trigonal Sc₂InN₃ (P3̄m1, No. 164), -0.5% uniaxial strain along [0001]; evGW0@PBEsol; calculated Eg: 2.30 eV
NaLiCu2Br4 (I222); HSE; volumetric mass density: 3.465 g/cm³; mean nearest-neighbour (NN) spacing: 2.390 Å; unit-cell edge length a: 6.834 Å; unit cell dimension b: 7.472 Å; cell parameter along the c axis: 8.946 Å; ⟨dNN⟩ (Na site, 8-fold coordination): 3.412 Å
tetragonal In₂PBi (I4̄2d, No. 122), on the lattice of In2AsBi; r²SCAN; lowest zone-centre optic mode frequency (negative when imaginary): 40.03 1/cm
Ir3Si2 (P-3m1); DFT-LDA; DOS within ~0.2 eV of EF: 0.204 states/eV per atom